| compound | space group | system | method | remark | result |
|---|---|---|---|---|---|
| beta-Si3N4 | P63/m | interstitial Ti, in its lowest form at each charge | DD-r2SCAN | the supercell may bias an open shell's anisotropy; not checked against measurements | rate of change of the formation energy with equibiaxial tensile strain in (001), charge +1, Fermi level at the top of the valence band -94 meV/%; formation energy change per unit tensile strain under [100] uniaxial stress, q = +1, E<sub>F</sub> at the valence band maximum -27 meV/% |
| solute oxygen at the asymmetric (8 -9 1 5)/(4 -3 -1 -15) interface between two hcp ruthenium grains misoriented by 86° | - | lowest-lying configuration found, 3.86 solute atoms nm⁻² | RPBE | not checked against measurements; the solute changed the boundary's structure; a lower structure may exist | E<sub>seg</sub> relative to the most stable site in bulk Ru, averaged per solute atom (negative if bound) -2.65 eV |
| added Au atom in a-Ru<sub>37</sub>Ta<sub>37</sub>N<sub>26</sub> | - | geometry-optimized from the largest cavities, site average | RPBE on r2SCAN geometries | not checked against measurements; a learned potential made the glass | solution energy relative to bulk Au 1.48 eV |
| half-monolayer (2×1) phase of O in triply coordinated sites on Mo(110) | - | surface Mo atom (bonded to 2 O and 10 Mo, and to S of the adsorbate; 1.1 Å below the adsorbate-free surface's top heavy atom) beside reacted BuSH (split into C4H9S (on Mo) and H (on Mo)), θ = 0.89 nm⁻² | r2SCAN ΔSCF on r2SCAN+rVV10 geometries | its lab check passed, but had no case like this; other products may be lower | Mo 3d5/2 BE (vs. E<sub>F</sub>, one-point calibration to experiment) 228.33 eV; Mo 3d5/2 relative binding energy (substrate line set to zero) 0.43 eV; initial-state Mo 3d5/2 chemical shift referenced to the substrate signal 0.54 eV; final-state term of ΔE<sub>B</sub>(Mo 3d5/2) relative to the substrate peak -0.11 eV |
| tetragonal (P42/nmc) ZrO2 with Sb on 6.25% of the cation sites and compensating vacancies on 1.56% of the O sites | - | stress-free, one quasi-random Zr30Sb2O63 cell | HSE06 | the same calculation in r2SCAN+rVV10 missed its lab check; the tetragonal cell is distorted, and is tetragonal only on average | average low-frequency dielectric constant at constant strain 36.5; smallest principal component of the clamped static dielectric tensor 23.3; intermediate principal component of the static permittivity tensor (clamped) 39.9; maximum principal static dielectric constant, strain-clamped 46.3 |
| 5-atom rhodium nucleus on the surface of monolayer MoTe<sub>2</sub> | - | most favorable adsorption geometry found, cluster unreacted with the surface | r2SCAN+rVV10 | this method missed its lab check; rests on an intact structure that is metastable against reacting with the surface | energy required to break up into separate 3- and 2-atom clusters on the surface 0.82 eV |
| hydroxylated β-Ga2O3(010), with 5.8 terminal OH and 5.8 bridging OH per nm² | - | reaction O-H* + Si2Cl6 → O-Si(SiCl3)Cl2* + HCl (first ligand exchange; SiCl3 = trichlorosilyl), 1.37 nm² cell | transition-state theory on rev-vdW-DF2//r2SCAN+rVV10 | r2SCAN+rVV10 missed its lab check on barriers; a lower path may exist | log10 k<sub>ads</sub>→TS (k in s⁻¹) at 400 °C 11.9 |
| a free-standing (101) film of 8 cation layers cut from polar orthorhombic (Pca21) Hf0.5Zr0.5O2 | - | polar axis c, Hf and Zr in alternate planes, with 1 × (O replaced by N on the positive face and H⁺ added on the negative face) per 37 Å² cell | r2SCAN+rVV10 | not checked against measurements | mean bond length of N bound to 4 cations (inside the film) 2.13 Å; mean Bader charge of N bound to 4 cations (inside the film) -1.67 e |